Calculated properties

ScInCr2O8 [P-3m1] / r2SCANh / E_onset (α = 10 μm⁻¹) 3.078 eV / reflectance (589 nm) 16.63 % / n(589 nm) 2.377 / extinction coefficient at 589 nm 0.000 / n(193 nm) 2.101 / extinction coefficient at 193 nm 1.568
Si [P43212] / r2SCAN meta-GGA / E_onset (α = 10 μm⁻¹) 2.072 eV / reflectance (589 nm) 53.34 % / n(589 nm) 6.363 / extinction coefficient at 589 nm 0.572 / n(193 nm) 0.921 / extinction coefficient at 193 nm 2.787; vs lab value: Si (Fd-3m): refractive index = 3.44 (bulk)